Calculated properties

Compound & Symmetry & Case & Method & Mean density of states in a window of roughly ±0.4 eV centred on EF [states/eV per atom] \\
\hline
Mg14CuAl & P-6m2 & neutral Mg vacancy (next to 12 Mg), 48-atom cell & HISS & 0.286 \\
Hf4RuRh3 & I4/mmm & Ta substituting for Hf, 1 in 16 & LDA & 0.818 \\
eta2-AlCu & C2/m & neutral Cu vacancy (VCu) (site 2 of 3), 30-atom cell & PBEsol+D3(BJ) & 0.212 \\
orthorhombic SbSc2Se & Pnma & - & GGA-PBEsol & 0.502 \\
trigonal AgIn3IrPdY3 & P3 & neutral Ir interstitial (Ir_i), 27-atom cell & r²SCAN & 0.498 \\
orthorhombic LaN4Ta2 & Cmcm & substitutional Lu on the La site (LuLa), 1 in 6 & r²SCAN+SOC & 0.163 \\
rhombohedral Al2Cu4Ni & R3m & substitutional Pd on the Cu site (PdCu) (site 1 of 4), 25% Pd & SG4 & 0.464 \\
ordered Hf0.5Zr0.5S1.25Te0.75 & - & substitutional P on the S site (PS) (site 3 of 5) in a sheet, 1 in 15 & HSE & 0.072 \\
trigonal ordered Sn0.25Si0.75 & P3m1 & substitutional Sb on the Si site (SbSi) (site 3 of 9), 1 in 27 & HSE & 0.152 \\
tetragonal BaGaMg & P4/nmm & substitutional Sn on the Ga site (SnGa), 1 in 8 & LDA & 0.674 \\
Pd6ZnBi & P4/mmm & - & r²SCAN+SOC & 0.651 \\
monoclinic Ge3MoNb4 & C2/c & - & r²SCAN & 0.551 \\